Calculated properties

GeMoO5 [P4/n] / HSE06 / calculated least direct gap 4.21 eV